Simulation summary

Formula  Case  Theory  Remark  Result
HCl(ads) → Cl(ads) + H(ads) on NbSi2(10-12) (Si termination) with 9.1 Cl nm⁻² preadsorbed  periodic surface cell of 1.53 square nanometres  harmonic transition-state theory on optB88-vdW//rev-vdW-DF2  the same calculation in rev-vdW-DF2 missed its lab check on clean surfaces' barriers; the surface itself rearranges; the layer rearranges into a lower form than its reference; the layer has a lower arrangement that the search missed; counts from the reactant's rearranged layer; the search may have missed a lower arrangement of the layer; may include a further rebuilding of the surface  log10 of the forward rate constant in s⁻¹ (200 °C) 2.0; log10 of the forward rate constant in s⁻¹ (300 °C) 3.5; log10 of the forward rate constant in s⁻¹ (400 °C) 4.6
reaction Ru(chd)(CO)3* + O* → Ru(cyclo[CH2CHCHCHCHCH])(CO)3* + OH* on Ru(10-15) precovered with 5.9 O per nm²  1.69 nm² cell, chd: 1,3-cyclohexadiene  harmonic transition-state theory on optB88-vdW//rev-vdW-DF2  the same calculation in rev-vdW-DF2 missed its lab check on clean surfaces' barriers; a ligand is bound by another atom than usual; the layer rearranges into a higher form than its reference, and a lower one may exist; an adsorbed state may be short-lived; the search may have missed a lower arrangement of the layer; may be too fast, as any rise to the separated fragments isn't counted  log10 of the forward rate constant in s⁻¹ (200 °C, per site at unit coverages) -0.8; log10 of the forward rate constant in s⁻¹ (300 °C, per site at unit coverages) 1.6; log10 of the forward rate constant in s⁻¹ (400 °C, per site at unit coverages) 3.3
HCOOH* + F* → HCOO* + HF* over Ir(211) at an F precoverage of 12.8 per nm²  periodic surface cell of 1.09 square nanometres  harmonic transition-state theory on RPBE//rev-vdW-DF2  the layer rearranges into a higher form than its reference, and a lower one may exist  log10 of the forward rate constant in s⁻¹ (200 °C, per site at unit coverages) -3.7; log10 of the forward rate constant in s⁻¹ (300 °C, per site at unit coverages) -0.8; log10 of the forward rate constant in s⁻¹ (400 °C, per site at unit coverages) 1.3
dissociation of adsorbed CH3N(CH)CH2 into adsorbed CH3NCH2 and CH on the Al-terminated NiAl(100) surface  -  harmonic transition-state theory on rev-vdW-DF2  this method missed its lab check on barriers  log10 of the forward rate constant in s⁻¹ (200 °C) 2.6; log10 of the forward rate constant in s⁻¹ (300 °C) 4.7; log10 of the forward rate constant in s⁻¹ (400 °C) 6.1; log10 of the backward rate constant in s⁻¹ (300 °C, per site at unit coverages) -1.5
the reaction Si2Cl6* → SiCl2SiCl3* + Cl* on Si-terminated CoSi2(111) precovered with 2.7 Me-amd per nm²  1.49 nm² cell, Me-amd: N,N'-dimethylacetamidinate  harmonic transition-state theory on RPBE//rev-vdW-DF2  the layer has a lower arrangement that the search missed; the barrier may be too low, as DFT didn't follow the whole path; may be too fast, as any rise to the separated fragments isn't counted; the reactant is unbound in this method, so this means little  log10 of the forward rate constant in s⁻¹ (200 °C) 9.1; log10 of the forward rate constant in s⁻¹ (300 °C) 9.8; log10 of the forward rate constant in s⁻¹ (400 °C) 10.3
surface step CH3* + O* → CH2* + OH* on the (100) face of rhodium  -  harmonic transition-state theory on r2SCAN+rVV10//rev-vdW-DF2  the same calculation in rev-vdW-DF2 missed its lab check on barriers  log10 of the forward rate constant in s⁻¹ (200 °C, per site at unit coverages) 2.2; log10 of the forward rate constant in s⁻¹ (300 °C, per site at unit coverages) 3.9; log10 of the forward rate constant in s⁻¹ (400 °C, per site at unit coverages) 5.1; log10 of the backward rate constant in s⁻¹ (300 °C, per site at unit coverages) 1.4
CH2OH(ads) → CH2(ads) + OH(ads) on Al-terminated ZrAl3-type ZrAl3(110)  -  harmonic transition-state theory on optB88-vdW//rev-vdW-DF2  the same calculation in rev-vdW-DF2 missed its lab check on barriers  log10 of the forward rate constant in s⁻¹ (200 °C) 7.2; log10 of the forward rate constant in s⁻¹ (300 °C) 8.3; log10 of the forward rate constant in s⁻¹ (400 °C) 9.1; log10 of the backward rate constant in s⁻¹ (300 °C, per site at unit coverages) -8.9
C6H6* to CHCHCHCHCHCH* step on Pt(111)  -  harmonic transition-state theory on r2SCAN+rVV10//rev-vdW-DF2  the same calculation in rev-vdW-DF2 missed its lab check on barriers  log10 of the forward rate constant in s⁻¹ (200 °C) -6.9; log10 of the forward rate constant in s⁻¹ (300 °C) -3.3; log10 of the forward rate constant in s⁻¹ (400 °C) -0.8; log10 of the backward rate constant in s⁻¹ (300 °C) 4.1; log10 of the reaction probability per collision from the gas (300 °C) 0.0
the reaction Al(C2H5)F* → Al(C2H5)* + F* on Al-terminated Ni2Al3(10-11)  -  harmonic transition-state theory on r2SCAN+rVV10//rev-vdW-DF2  the same calculation in rev-vdW-DF2 missed its lab check on barriers  log10 of the forward rate constant in s⁻¹ (200 °C) 10.2; log10 of the forward rate constant in s⁻¹ (300 °C) 10.6; log10 of the forward rate constant in s⁻¹ (400 °C) 10.9; log10 of the backward rate constant in s⁻¹ (300 °C, per site at unit coverages) 8.4
the reaction CH3CH2CH2C* → CH3CH2CHC* + H* on Al/Cu-terminated η2-CuAl(001) (axes b < c < a)  -  harmonic transition-state theory on rev-vdW-DF2  this method missed its lab check on barriers  log10 of the forward rate constant in s⁻¹ (200 °C) 2.5; log10 of the forward rate constant in s⁻¹ (300 °C) 4.4; log10 of the forward rate constant in s⁻¹ (400 °C) 5.7; log10 of the backward rate constant in s⁻¹ (300 °C, per site at unit coverages) 7.7
reaction Ni(Me-amd)2* → Ni(Me-amd)* + Me-amd* on Ni/Si-terminated NiSi(111) precovered with 7.8 Ni per nm²  1.54 nm² cell, Me-amd: N,N'-dimethylacetamidinate  harmonic transition-state theory on optB88-vdW//rev-vdW-DF2  the same calculation in rev-vdW-DF2 missed its lab check on clean surfaces' barriers; the surface itself rearranges; the saddle has no imaginary mode on a rigid slab; may be too fast, as any rise to the separated fragments isn't counted  log10 of the forward rate constant in s⁻¹ (200 °C) 5.7; log10 of the forward rate constant in s⁻¹ (300 °C) 6.7; log10 of the forward rate constant in s⁻¹ (400 °C) 7.5
surface reaction CO2(ads) → CO(ads) + O(ads) on ScSi(010) with mixed Sc/Si termination (c < a < b)  -  harmonic transition-state theory on optB88-vdW//rev-vdW-DF2  the same calculation in rev-vdW-DF2 missed its lab check on barriers; the saddle has no imaginary mode on a rigid slab  log10 of the forward rate constant in s⁻¹ (200 °C) 4.5; log10 of the forward rate constant in s⁻¹ (300 °C) 6.1; log10 of the forward rate constant in s⁻¹ (400 °C) 7.1; log10 of the backward rate constant in s⁻¹ (300 °C, per site at unit coverages) 2.8; log10 of the reaction probability per collision from the gas (300 °C) 0.0